DFT results

1. LuSi (Cmcm, orthorhombic), off-center O on the Si site: r2SCAN meta-GGA (remark: another form has nearly the same energy) relaxation volume (192-site supercell) 2.1 Å³, distance from the defect atom to the nearest Lu atom 2.06 Å, displacement of the O defect atom from the center of its site 1.20 Å, Bader charge of the O defect atom -1.41 e
2. bixbyite In2O3 (Ia-3), C on O's site next to C on O's site, in its lowest form at each charge: DD-r2SCAN (remark: not checked against measurements) relaxation volume (charge +2, Fermi level at the valence band top) 10.3 Å³, relaxation volume (charge +2, Fermi level at the conduction band bottom) 21.7 Å³, slope of the formation energy with tensile biaxial strain in the (001) plane (charge +2, Fermi level at the valence band top, minimum over orientations) -212 meV/%, slope of the formation energy with tensile biaxial strain in the (001) plane (charge +2, Fermi level at the valence band top, maximum over orientations) -5 meV/%, slope of the formation energy with tensile strain under uniaxial stress along [110] (charge +2, Fermi level at the valence band top, minimum over orientations) -73 meV/%, slope of the formation energy with tensile strain under uniaxial stress along [110] (charge +2, Fermi level at the valence band top, maximum over orientations) 35 meV/%
3. bcc Ta, substitutional Mn atom (MnTa): RPBE (remark: the same calculation in PBEsol missed its lab check) relaxation volume -7.5 Å³, slope of the formation energy with tensile biaxial strain in the (110) plane 87 meV/%, slope of the formation energy with tensile strain under uniaxial stress along [100] 21 meV/%
4. monoclinic HfO2 (P21/c, monoclinic), O–H complex (O_i–H_i), lowest-energy configuration for each charge state: DD-r2SCAN (remark: not checked against measurements) relaxation volume (charge +1, Fermi level at the valence band top) 2.5 Å³, relaxation volume (charge +1, Fermi level at the conduction band bottom) 3.8 Å³, slope of the formation energy with tensile biaxial strain in the (001) plane (charge +1, Fermi level at the valence band top) -50 meV/%, slope of the formation energy with tensile strain under uniaxial stress along [100] (charge +1, Fermi level at the valence band top) 32 meV/%
5. hcp Ru (P63/mmc), Mn on Ru's site: DFT (PBEsol) (remark: this method missed its lab check) relaxation volume -2.5 Å³, slope of the formation energy with tensile biaxial strain in the (001) plane 77 meV/%, slope of the formation energy with tensile strain under uniaxial stress along [100] 28 meV/%
6. fluorite-type CoSi2 (Fm-3m), Ga on Co's site next to a vacancy of Co, in the lowest form on its migration path: DFT (PBEsol) (remark: not checked against measurements) relaxation volume 5.3 Å³
7. MoSi2 (I4/mmm, tetragonal), Ir incorporated on the Si sublattice (IrSi): r2SCAN meta-GGA relaxation volume (225-site supercell) 6.2 Å³, distance from the defect atom to the nearest Si atom 2.47 Å, displacement of the Ir defect atom from the center of its site 0.18 Å, Bader charge of the Ir defect atom -1.28 e
8. HfSiO4 (I41/amd, tetragonal), vacancy–F complex (VO–FO), lowest-energy configuration for each charge state: DD-r2SCAN (remark: not checked against measurements) relaxation volume (charge -1, Fermi level at the valence band top) -0.4 Å³, relaxation volume (charge -1, Fermi level at the conduction band bottom) -4.3 Å³, slope of the formation energy with tensile biaxial strain in the (001) plane (charge -1, Fermi level at the valence band top) -49 meV/%, slope of the formation energy with tensile strain under uniaxial stress along [100] (charge -1, Fermi level at the valence band top, minimum over orientations) -50 meV/%, slope of the formation energy with tensile strain under uniaxial stress along [100] (charge -1, Fermi level at the valence band top, maximum over orientations) 4 meV/%